DFT results

[vdW-DF-cx] ordered W0.375Mo0.625N in Cm: density of states within about 0.4 eV of the Fermi energy = 0.398 states/eV per atom
[DFT (PBE)] TaTiAl10 in P312: density of states within about 0.4 eV of the Fermi energy = 0.591 states/eV per atom
[DFT (PBE)] Hf3Nb3Al2C4 in P3m1, at a pressure of 4 GPa: density of states within about 0.4 eV of the Fermi energy = 0.310 states/eV per atom
[DFT (PBE)] Ta2TiC3 in C2/m, under uniaxial strain of -4.5% in the [100] direction, other dimensions fixed: density of states within about 0.4 eV of the Fermi energy = 0.290 states/eV per atom, ΔE vs. the undeformed cell = 50.23 meV atom⁻¹, uniaxial stress (tension positive) = -35.89 GPa